DFT results

Task: estimate the r2SCAN+rVV10 result for BiScO₃ crystallized as a defect pyrochlore (fully relaxed, space group P1) (remark: not checked against measurements; the defect-pyrochlore cell is partly reconstructed; the defect-pyrochlore cell's phonons weren't tested).
Answer: mean bond length of Bi 2.189 Å, effective coordination number of Bi 3.6, mean bond length of Sc 2.091 Å and effective coordination number of Sc 5.4